Computed values

a-InGaZnO4 (low density, 5.24 g/cc), O atom (bonded to 2 In, 1 Ga and 1 Zn; 2.59 Å from the defect) at an O vacancy holding two H (charge +2; as one H on metal and a hydroxyl; the missing O was bonded to 2 In and 2 Zn; nearest metals In at 2.0 Å, In at 2.2 Å, Zn at 2.2 Å, Zn at 2.3 Å and Ga at 3.4 Å) by r2SCAN (remark: not checked against measurements; a learned potential made the glass; without the cell's charged background, about 0.2 eV higher per unit of positive charge; with the core hole its sign may differ) -> initial-state chemical shift of the O 1s binding energy from its mean in the defect-free film 0.27 eV, O 1s binding energy shift without final-state effects, relative to the same atom in the absence of the defect 0.40 eV
a-In-Zn-O (cation ratio In:Zn = 1:3), O atom (bonded to 2 In and 2 Zn; 3.28 Å from the defect) at an O vacancy (charge 0; the missing O was bonded to 1 In and 3 Zn; nearest metals Zn at 1.7 Å, Zn at 1.9 Å, In at 2.2 Å, Zn at 2.4 Å and Zn at 3.1 Å) by r2SCAN (remark: not checked against measurements; a learned potential made the glass; it may ionize in a larger cell; with the core hole its sign may differ) -> initial-state chemical shift of the O 1s binding energy from its mean in the defect-free film -0.21 eV, O 1s binding energy shift without final-state effects, relative to the same atom in the absence of the defect -0.07 eV
amorphous mixed oxide of indium, gallium and zinc in the atomic proportions 2:1:1, O atom (bonded to 3 In and 1 Ga; 2.56 Å from the defect) at an O vacancy (charge 0; the missing O was bonded to 2 In, 1 Ga and 1 Zn; nearest metals Zn at 1.4 Å, In at 2.3 Å, In at 2.4 Å, Ga at 2.4 Å and Zn at 3.5 Å) by r2SCAN (remark: not checked against measurements; a learned potential made the glass; it may ionize in a larger cell; with the core hole its sign may differ) -> initial-state chemical shift of the O 1s binding energy from its mean in the defect-free film 0.83 eV, O 1s binding energy shift without final-state effects, relative to the same atom in the absence of the defect 0.45 eV